{"compound": "a single Zr adatom at an A step (with a square microfacet) of Pt(111)", "method": "transition-state theory on PBEsol", "remark": "the same calculation in r2SCAN+rVV10 missed its lab check on barriers; the adatom is metastable, as it's lower once it enters or rearranges the surface; the prefactor is assumed, and may be tenfold off", "single-path rate of adatom descent at the step via atomic exchange at 25 °C [s⁻¹]": 2.8e+10, "single-path rate of adatom descent at the step via atomic exchange at 100 °C [s⁻¹]": 7.1e+10}
{"compound": "isolated Au adatom at the A-type step (square microfacet) of Mg(0001)", "method": "transition-state theory on PBEsol with r²SCAN+rVV10's prefactor", "remark": "the same calculation in r2SCAN+rVV10 missed its lab check on barriers; the adatom is metastable, as it's lower once it enters or rearranges the surface; the prefactor is assumed, and may be tenfold off; only a scale, as the barrier is under 3 kT", "single-path rate of adatom descent at the step via atomic exchange at 25 °C [s⁻¹]": 7.9e+11, "single-path rate of adatom descent at the step via atomic exchange at 100 °C [s⁻¹]": 8e+11, "single-path rate of adatom descent at the step via atomic exchange at 250 °C [s⁻¹]": 8.2e+11, "single-path rate of adatom descent at the step via atomic exchange at 400 °C [s⁻¹]": 8.2e+11}
{"compound": "isolated Ti adatom at the A-type step (square microfacet) of Cu(111)", "method": "transition-state theory on PBEsol with r²SCAN+rVV10's prefactor", "remark": "the same calculation in r2SCAN+rVV10 missed its lab check on barriers; the adatom is metastable, as it's lower once it enters or rearranges the surface; the prefactor is assumed, and may be tenfold off", "single-path rate of adatom descent at the step via atomic exchange at 25 °C [s⁻¹]": 2e+07, "single-path rate of adatom descent at the step via atomic exchange at 100 °C [s⁻¹]": 1.8e+08, "single-path rate of adatom descent at the step via atomic exchange at 250 °C [s⁻¹]": 2.4e+09, "single-path rate of adatom descent at the step via atomic exchange at 400 °C [s⁻¹]": 9.8e+09}
{"compound": "one Cu adatom at the triangular-microfaceted B step of the Zr(0001) surface", "method": "transition-state theory on PBEsol", "remark": "the same calculation in r2SCAN+rVV10 missed its lab check on barriers; the prefactor is assumed, and may be tenfold off", "single-path rate of adatom descent at the step via atomic exchange at 25 °C [s⁻¹]": 1e+08, "single-path rate of adatom descent at the step via atomic exchange at 100 °C [s⁻¹]": 7.3e+08, "single-path rate of adatom descent at the step via atomic exchange at 250 °C [s⁻¹]": 6.9e+09, "single-path rate of adatom descent at the step via atomic exchange at 400 °C [s⁻¹]": 2.4e+10}
{"compound": "single Al adatom at an Ag-substituted B-type step of Al(111), with every second edge atom replaced by Ag", "method": "transition-state theory on PBEsol with r²SCAN+rVV10's prefactor", "remark": "the same calculation in r2SCAN+rVV10 missed its lab check on barriers; the adatom is metastable, as it's lower once it enters or rearranges the surface; the added element's arrangement is assumed; the prefactor is assumed, and may be tenfold off", "single-path rate of adatom descent at the step via atomic exchange at 25 °C [s⁻¹]": 6.7e+07, "single-path rate of adatom descent at the step via atomic exchange at 100 °C [s⁻¹]": 5.4e+08, "single-path rate of adatom descent at the step via atomic exchange at 250 °C [s⁻¹]": 5.8e+09, "single-path rate of adatom descent at the step via atomic exchange at 400 °C [s⁻¹]": 2.2e+10}